Calculated properties

When neutral Ir_Zr in ZrTaIr2 [P4/mmm] (32-atom supercell) is calculated with HSE12s, the density of states within about 0.4 eV of the Fermi level is 0.610 states/eV per atom.
We ran DFT (r2SCAN) on a neutral Al-on-Ni antisite (site 2 of 3) in Rh2Ni5Al7 [P2/m] (28-atom cell) and found that its density of states within about 0.4 eV of the Fermi level is 0.382 states/eV per atom.